Computed values

Within r²SCAN, an As–S defect pair (As_{Ga}–S_{As}) in zincblende GaAs (space group F-43m) (charge +1, atom: Ga with 1 S at 2.36 Å and 3 As at 2.42 to 2.46 Å, 2.4 Å from the defect) is found to have a ground-state q_Bader(Ga) of 0.78 e and a Ga Bader charge variation ΔQ with respect to the perfect lattice of 0.11 e.
Within r2SCAN on r2SCAN+rVV10 geometries, a surface Ga atom (bonded to 4 O; 0.5 Å below the adsorbate-free surface's top heavy atom) beside reacted BCl3 (split into BCl2 (on Ga and O) and Cl (on Ga)) on bare (010) β-Ga₂O₃ (adsorbate coverage of 0.73 per nm²) (remark: the surface is metastable, as it has a lower form; other products may be lower) is found to have a Bader atomic charge q(Ga) in the electronic ground state of 1.84 e and a Bader charge on core-ionised Ga, counting the hole's positive charge of 2.18 e.